Calculated properties

[r²SCAN+rVV10] amorphous SiO2 surface with an OH density of 4.1 nm⁻², reaction O-H* + Hf(NMe2)4 → O-Hf(NMe2)3* + HNMe2 (Hf(NMe2)4 = tetrakis(dimethylamido)hafnium) at a full inhibitor layer of butylphosphonic acid (bound by BuPO3H2 + OH* → PC4H10O3* + H2O; 3.4 per nm²), less one molecule per cell,, 1.45 nm² cell (remark: not checked against measurements; a higher saddle may lie on the way; an unconfirmed saddle; one patch of a glass that a learned potential made; the slab has a lower form): transition-state energy referenced to the reactants at infinite separation = -1.02 eV, activation barrier from the adsorbed state = 0.36 eV